First-principles data

1. Al3Ge2NiY3 (#189), crystal structure from r2SCAN: HSE06 + Boltzmann transport with a constant mean free path (remark: the same calculation in r2SCAN missed its lab check) apparent carrier density from the size of the mean Hall coefficient at 295 K 18.7 ×10²² cm⁻³, Hall mobility at 295 K per nm of mean free path 0.150 cm²/(V s)
2. AuMg3 (#185), crystal structure from r2SCAN: r²SCAN + SOC + Boltzmann transport with a constant mean free path (remark: the same calculation in r2SCAN missed its lab check; may not be converged) apparent carrier density from the size of the mean Hall coefficient at 295 K 3.99 ×10²² cm⁻³, Hall mobility at 295 K per nm of mean free path 0.876 cm²/(V s)
3. B3Rh7 (#186), crystal structure from r2SCAN: HSE06 + Boltzmann transport with a constant mean free path (remark: the same calculation in r2SCAN missed its lab check) apparent carrier density from the size of the mean Hall coefficient at 295 K 20.0 ×10²² cm⁻³, Hall mobility at 295 K per nm of mean free path 0.213 cm²/(V s)
4. YNiSn (Pnma), r2SCAN structure, axes b < a < c: HSE06 + Boltzmann transport with a constant mean free path (remark: the same calculation in r2SCAN missed its lab check; so anisotropic that a polycrystal's value can lie far from the mean) apparent carrier density from the size of the mean Hall coefficient at 295 K 2.43 ×10²² cm⁻³, Hall mobility at 295 K per nm of mean free path 1.46 cm²/(V s)
5. BaPtSn3 (#107), crystal structure from r2SCAN: r²SCAN + Boltzmann transport with a constant mean free path (remark: this method missed its lab check; the bands' parts of the mean Hall coefficient nearly cancel, so unequal scattering could change even its sign) apparent carrier density from the size of the mean Hall coefficient at 295 K 2.36 ×10²² cm⁻³, Hall mobility at 295 K per nm of mean free path 1.24 cm²/(V s)
6. PPt5Zn (#123), crystal structure from r2SCAN: LAK + Boltzmann transport with a constant mean free path (remark: the same calculation in r2SCAN missed its lab check) apparent carrier density from the size of the mean Hall coefficient at 295 K 1.50 ×10²² cm⁻³, Hall mobility at 295 K per nm of mean free path 2.80 cm²/(V s)
7. L12 NaPb3, crystal structure from r2SCAN: HSE06 + Boltzmann transport with a constant mean free path (remark: the same calculation in r2SCAN missed its lab check) apparent carrier density from the size of the mean Hall coefficient at 295 K 6.67 ×10²² cm⁻³, Hall mobility at 295 K per nm of mean free path 0.930 cm²/(V s)
8. BaIrIn2 (Cmcm), r2SCAN structure, axes a < c < b: LAK + Boltzmann transport with a constant mean free path (remark: the same calculation in r2SCAN missed its lab check; so anisotropic that a polycrystal's value can lie far from the mean) apparent carrier density from the size of the mean Hall coefficient at 295 K 2.66 ×10²² cm⁻³, Hall mobility at 295 K per nm of mean free path 1.09 cm²/(V s)
9. Ru2Al3 (I4/mmm), r2SCAN structure: r²SCAN + SOC + Boltzmann transport with a constant mean free path (remark: the same calculation in r2SCAN missed its lab check; so anisotropic that a polycrystal's value can lie far from the mean) apparent carrier density from the size of the mean Hall coefficient at 295 K 1.93 ×10²² cm⁻³, Hall mobility at 295 K per nm of mean free path 1.88 cm²/(V s)
10. AsCaPt (#109), crystal structure from r2SCAN: PBEsol + Boltzmann transport with a constant mean free path (remark: the same calculation in r2SCAN missed its lab check; so anisotropic that a polycrystal's value can lie far from the mean) apparent carrier density from the size of the mean Hall coefficient at 295 K 1.86 ×10²² cm⁻³, Hall mobility at 295 K per nm of mean free path 1.40 cm²/(V s)
11. MnP-type molybdenum monoarsenide, structure optimized with r2SCAN, axes chosen so that c > a > b: r²SCAN + Boltzmann transport with a constant mean free path (remark: this method missed its lab check) apparent carrier density from the size of the mean Hall coefficient at 295 K 2.07 ×10²² cm⁻³, Hall mobility at 295 K per nm of mean free path 1.59 cm²/(V s)
12. niobium triselenide (#11), structure optimized with r2SCAN, axes chosen so that c > a > b: LAK + Boltzmann transport with a constant mean free path (remark: the same calculation in r2SCAN missed its lab check; without dispersion, so weakly bound layers or chains may lie too far apart; so anisotropic that a polycrystal's value can lie far from the mean; numerically unsure, as it hardly conducts in one direction) apparent carrier density from the size of the mean Hall coefficient at 295 K 0.0997 ×10²² cm⁻³